r²SCAN run on Ti2MgCaO6 (C2/c, no. 15) finished: minimum titanium–oxygen bond distance d_min = 1.78 Å, minimum magnesium–oxygen bond distance d_min = 1.96 Å, minimum calcium–oxygen bond distance d_min = 2.40 Å